DFT results

Crystal; Method; Remark; Standard deviation over sites of the filled Kohn-Sham level of H (charge -1) [eV]
interstitial H in amorphous InGaZnO4 of low density (5.53 g/cm³); DD-PBE0; "a learned potential made the glass; leaves out levels buried in the valence band"; 0.22